Simulation summary

harmonic transition-state theory on optB88-vdW//rev-vdW-DF2 run on *AlHF → *AlH + *F over Rh(111) (remark: the same calculation in rev-vdW-DF2 missed its lab check on barriers; a bond is so stretched that an adsorbate may be little more than its pieces) finished: log10 of the forward rate constant in s⁻¹ at 200 °C = -11.5, log10 of the forward rate constant in s⁻¹ at 300 °C = -7.3, log10 of the forward rate constant in s⁻¹ at 400 °C = -4.3
r²SCAN+rVV10 run on clean Cu2O(111) surface, reaction Cu* + WF6(g) → [1 W in Cu's place, with 5 F adsorbed]* + CuF(g) at a top Cu atom (originally bonded to 1 O), cell area 1.24 nm² (remark: not checked against measurements; another spin state is close in energy; its electronic state is in doubt; the new atom lies far from the old one's site) finished: ΔE_conv = 1.45 eV
LAK with a full core hole on r²SCAN geometries run on amorphous In-Ga-Zn oxide (In:Ga:Zn = 1:3:2), O atom (neighbours Ga at 1.81 Å (which has 4 O), Zn at 1.93 Å (4 O), In at 2.09 Å (5 O)), defect-free, quenched sample 4, 1 eV broadening, energy scale calibrated to ZnO's measured peak (remark: not checked against measurements; a learned potential made the glass) finished: O K-edge absorption cross section at the 1st of 3 peaks = 0.99 Mb, σ_peak (O K-edge, 2nd of 3 peaks) = 0.49 Mb, O K-edge absorption cross section at the 3rd of 3 peaks = 0.45 Mb
HSE06 on r²SCAN+rVV10 geometries run on polar orthorhombic (Pca21) HfO2 with Ce on 6.25% of the cation sites, with the dopants filling adjacent cation planes in turn, normal to the polar phase's b axis, stress-free, Hf30Ce2O64 cell, lowest unconstrained path found for polarization reversal in 32 formula units (remark: not checked against measurements) finished: polarization reversal barrier = 70.5 meV per formula unit
r²SCAN+rVV10 run on SiCl2 adsorbed on amorphous Al2O3 with 7.2 OH per nm², coverage 0.90 per nm², intact (remark: one small patch, and a learned potential made the glass; the surface is metastable, as it has a lower form; at best metastable, as a reacted form is lower in r2SCAN+rVV10; a bond of the surface opens) finished: substrate deformation energy E_def,sub = 0.40 eV, E(adsorbate in adsorbed geometry) − E(relaxed free adsorbate) = 0.13 eV, interaction energy (E_int) of the distorted fragments, adsorbate and surface = -2.48 eV, dispersion component of the adsorption energy from the nonlocal correlation functional = -0.31 eV, ΔZPVE upon adsorption = 0.04 eV, maximum harmonic frequency of the adsorbate = 478 cm^-1
DFT (LDA) run on rock salt GaN with Ca on 8.33% of the cation sites and Ta on 4.17% of the cation sites, stress-free, one quasi-random Ga42Ca4Ta2N48 cell (remark: the same calculation in r2SCAN+rVV10 missed its lab check) finished: total energy relative to the wurtzite structure = 652.3 meV per formula unit
DD-PBE0 run on interstitial N2 in an amorphous In–Ga–Zn oxide with atomic ratio In:Ga:Zn = 3:1:1, site-averaged next to voids, Fermi level at E_c, reference state: gaseous N2 (remark: a learned potential made the glass; not checked against measurements; without dispersion) finished: formation energy at charge 0 = 1.19 eV
HISS run on zinc-blende gallium(III) arsenide, Vac_Ga, N↑ − N↓ equivalent to 1 μB at q = -2 and 0 μB at q = -3 (remark: such values missed their lab check) finished: E_em for electron capture at q = -2 (vertical, if radiative) = 0.42 eV, vertical electron photoionization energy of the defect in charge state -3 = 1.03 eV, photon energy of vertical emission on hole capture at charge -3, if radiative = 0.69 eV, vertical photoionization energy for hole emission from charge state -2 = 1.29 eV
BEEF-vdW on rescaled rev-vdW-DF2 geometries run on F substituting for one Si atom at a depth of 4.5 Å in Si-terminated IrSi(011), indexed with b < a < c (remark: the same calculation in rev-vdW-DF2 missed its lab check on pure metals) finished: formation energy of substitutional F on the Si site relative to HF(g) − 1/2 H2(g) and Si(s) = 4.24 eV
HSE06 ΔSCF on r²SCAN geometries run on hexagonal gallium(III) nitride, F_i–F_i pair, charge -2, atom: F with 5 Ga at 1.91 to 2.45 Å, 4 N at 2.42 to 2.46 Å and 1 F at 2.46 Å, part of the defect (remark: such values missed their lab check, which had only other elements) finished: F 1s XPS chemical shift vs. F on the N site (q = +2) = -3.95 eV
scalar-relativistic r²SCAN run on Mg–Re pair (neutral atoms, isolated), lowest-energy state found, ratio of the interatomic potential to the unscreened nuclear repulsion (remark: not checked against measurements) finished: screening function at an interatomic distance of 0.25 Å = 0.165, screening function at an interatomic distance of 0.3 Å = 0.126, screening function at an interatomic distance of 0.35 Å = 0.0978, screening function at an interatomic distance of 0.4 Å = 0.0778, screening function at an interatomic distance of 0.45 Å = 0.0626, screening function at an interatomic distance of 0.5 Å = 0.0505
RPBE-D3//r²SCAN+rVV10 run on TaF5 on F-terminated monoclinic HfO2(-111), 18.3 F per nm², adsorbed as the whole molecule, 0.76 per square nanometre (remark: not checked against measurements; counts from the monomer, though the vapour can be largely dimers; the surface is metastable, as it has a lower form; a bond of the surface opens) finished: ΔE_ads (negative means binding) = -0.37 eV
PW6B95-D3(BJ)//ωB97X-D3(BJ) run on bimolecular gas-phase abstraction step SiH3 + ZrCl4 → SiH3Cl + ZrCl3 (remark: the same calculation in ωB97M-V missed its lab check on transition metals' reaction enthalpies) finished: ΔH_rxn at 298 K = 21.3 kJ mol⁻¹
r²SCAN+rVV10 run on a-MgSiO3, reaction Si-O + HF → Si-F + H-O of one molecule with one Si-O bond, at a 1.7 Å scissile bond chosen as representative, where the attacked silicon has 4 O ligands and the leaving oxygen binds 2 Si and 1 Mg at 110° and 111° to the bond (remark: this method missed its lab check on reaction energies; a learned potential made the glass; other bonds change too; the search is unsure in glasses with a metal; the search may have missed a lower form) finished: E(product) − E(empty glass) − E(free molecule) = -0.99 eV
CCSD(T)//PBE0-D3(BJ) run on gas-phase reaction Ta(OEt)5 → Ta(OH)(OEt)4 + C2H4 (remark: not checked against measurements) finished: Δ‡H at 298 K (one step) = 259.7 kJ mol⁻¹
HISS run on bixbyite In2O3 [Ia-3], Mo on In's site, on the In site with 6 O neighbours at a mean 2.19 Å, net spin 1 μB at charge +2 and 2 μB at charge +1, in a metastable form at charge +2 (remark: the host also self-traps holes; from an extrapolated curve; such barriers missed their lab check, and real ones can be far lower) finished: hole capture barrier E_b (classical, CCD, initial charge state q = +1) = 0.53 eV
r²SCAN on HSE06 geometries run on HfZrO4 [Pc], vacancy of O next to a vacancy of Zr, polar orthorhombic phase, Hf and Zr in alternate (001) planes, charge -1, spin 1/2, on the O site with 1 Hf and 2 Zr at a mean 2.11 Å, about C1 symmetry, nucleus: Zr with 7 O at 2.07 to 2.27 Å, 3.79 Å from the atom with the most spin (remark: this charge is never the stable one; the isotropic part lacks core polarization; in a test radical the isotropic part was over 25% off the all-electron value) finished: b(⁹¹Zr) (axial hf coupling, A∥ = a + 2b) = -1.35 MHz
LAK on r²SCAN geometries run on InAs (F-43m) with Si on 6.25% of the In sites (1.1×10²¹ cm⁻³), periodic array of neutral dopants, at the undoped r2SCAN+rVV10 lattice, no spin-orbit coupling (remark: not checked against measurements) finished: rigid-band Fermi level above the CBM of the pristine host at the same electron density = 1.318 eV, g(E_F) of the undoped host in the rigid-band model at equal electron concentration = 5.4e+21 per eV per cm³
ωB97M-V/SMD//B3LYP-D4 run on aqueous-phase HF2⁻ attack cleaving the Sn–N linkage of the Sn(OH)3-NHSn(OH)3 cluster representing an oxidized tin nitride surface, 3 extra explicit H2O, [etchant] = 1 M, incoming ligand coordinates to the metal first (remark: this method missed its lab check; the change with temperature is unreliable; the metal has fewer neighbors than in many solids, so may react far more easily than its film; the metal may hold too few waters; ωB97M-V's barriers on metals are below measured ones; forms with a further bridge, which can be much lower, were left out) finished: activation free energy at 80 °C (largest rise from the reactants or any earlier minimum) = 57.9 kJ mol⁻¹, log10 of the reaction rate per bond in 1/s from the Eyring equation at 80 °C with 1 M etchant = 4.3
rev-vdW-DF2 run on *CFO → *CF + *O over Mo(110) (remark: not checked against measurements) finished: ΔE_r (each adsorbed species calculated separately) = -1.55 eV
r²SCAN ΔSCF on r²SCAN+rVV10 geometries run on α-cristobalite SiO2(101) with 4.9 Q³ silanols/nm², C atom (in C3H8Si; bonded to 3 H and Si; one of 2 alike) of the adsorbed product of the step O-SiMe3* + H → O-SiMe2(CH2)* + H2 (earlier: SiMe3(NMe2) binds at O-H and loses NMe2 as HNMe2), adsorbed at a surface density of 0.61 × 10¹⁴ per cm² (remark: not checked against measurements; the product may have lower forms) finished: ΔBE(C 1s) vs. C bonded to 3 H and 1 Si in Me3SiNMe2(g) = 0.03 eV, ΔBE_initial(C 1s) vs. C bonded to 3 H and Si in SiMe3(NMe2)(g) = 0.58 eV, screening part of the carbon 1s core-level shift measured from C with 3 H and one Si as bonded neighbours in SiMe3(NMe2) vapour = -0.55 eV
r²SCAN+rVV10 run on 4H-SiC(0001), with one H on each top Si atom, after adsorbing 1.0 O per nm², removal of one surface atom as Si(g), cell area 0.98 nm² (remark: not checked against measurements; an upper bound; on the hexagonally stacked one of this polytype's two terraces) finished: removal energy at the easiest site found, with any ligands taken from the surface = 11.63 eV
hybrid DFT (HSE06) run on rhombohedral germanium monotelluride, Co_i (remark: this charge state isn't settled) finished: nearest-neighbor Co-Ge distance (charge state +1) = 2.62 Å
r²SCAN+rVV10 run on initially bare Al(100), after adsorbing 6.3 Cl per nm², 1.27 nm² cell (remark: a rebuilt layer, which a real surface needn't reach; from a provisional projection) finished: mean Cl-Al ICOHP for added Cl bonded to 1 Al = -7.24 eV, mean BO(Cl–Al) by ICOBI, added Cl bonded to 1 Al = 0.93
r²SCAN + a Boltzmann size-effect model run on Ta3AlC2 [P63/mmc], (0001) top surface, current along [11-20], single crystal with fully diffuse surfaces (remark: not checked against measurements; its bulk resistivity comes from a calculation that missed its lab check) finished: resistivity of a 5 nm wide square wire at 295 K = 142 μΩ-cm, resistivity of a 10 nm wide square wire at 295 K = 84.7 μΩ-cm, resistivity of a 20 nm wide square wire at 295 K = 54.7 μΩ-cm
HSE06 on r²SCAN geometries run on In2O3 (Ia-3) with Sn on 6.25% of the In sites (1.9×10²¹ cm⁻³), periodic array of neutral dopants, site beside 6 O, at the undoped r2SCAN lattice, site symmetry -3, no spin-orbit coupling (remark: this method missed its lab check; another form is close in energy, and other methods may prefer it) finished: absorption-edge blueshift of the pristine host in the rigid-band approximation (RBA) at equivalent electron doping = 1.735 eV, rigid-band electron optical effective mass of the undoped host at equal carrier density = 0.440 m_e, bare plasma frequency ω_p of the pristine host under rigid-band n-type doping to the same carrier density = 2.45 eV
harmonic transition-state theory on optB88-vdW//rev-vdW-DF2 run on CH3NH(a) → CH3N(a) + H(a) on IrAl(110)-Al/Ir (remark: the same calculation in rev-vdW-DF2 missed its lab check on barriers) finished: log10 of the forward rate constant in s⁻¹ at 200 °C = 5.8, log10 of the forward rate constant in s⁻¹ at 300 °C = 7.2, log10 of the forward rate constant in s⁻¹ at 400 °C = 8.2, log10 of the backward rate constant in site⁻¹ s⁻¹ at 300 °C and unit coverages = 3.0
DFT (LDA) run on layered hexagonal phase of GaN with a lutetium cation fraction of 41.7%, constrained to stay flat, σ = 0, single SQS configuration, Ga28Lu20N48 (remark: the same calculation in HSE06 missed its lab check) finished: calculated energy band gap (counting any defect levels) = 1.24 eV
rev-vdW-DF2 run on *CHCHCCHCH → *CHCHCCHC + *H over Ni(111) (remark: this method missed its lab check) finished: activation barrier relative to the adsorbed reactant = 0.72 eV
PBEsol on HSE06 geometries run on monoclinic InGaZnO4 (IGZO) [P2/m], Rh_Ga, Ga and Zn ordered in rows, charge +1, spin 1/2, about Cs symmetry, nucleus: O with 1 Rh at 1.99 Å and 3 In at 2.22 to 2.28 Å, 1.99 Å from the atom with the most spin finished: isotropic hyperfine parameter a for ¹⁷O = -1.28 MHz, ¹⁷O dipolar hyperfine coupling T (A∥ = a_iso + 2T) = -1.90 MHz, quadrupolar coupling constant χ of oxygen-17 = -4.08 MHz, N↑ − N↓ in the atom's Voronoi cell = 0.005 electrons
RPBE//rev-vdW-DF2 run on CH3CCHC(ads) → CH2CCHC(ads) + H(ads) on Al-terminated θ-phase CuAl2(001) (remark: not checked against measurements; the surface itself rearranges) finished: ΔE_r (each adsorbed species calculated separately) = 0.83 eV
PBEsol on rescaled r²SCAN geometries run on tetragonal MoSi2 (molybdenum disilicide) [I4/mmm], freestanding (110) thin film (t = 0.68 nm), thickness 3 ML, temperature 300 K, current direction [1-10] (remark: not checked against measurements) finished: ballistic conductance per width G/W at -0.2 eV relative to the Fermi level = 6.37 G₀/nm, ballistic conductance per width G/W at -0.1 eV relative to the Fermi level = 5.36 G₀/nm, ballistic conductance per width G/W at +0.1 eV relative to the Fermi level = 5.44 G₀/nm, ballistic conductance per width G/W at +0.2 eV relative to the Fermi level = 4.76 G₀/nm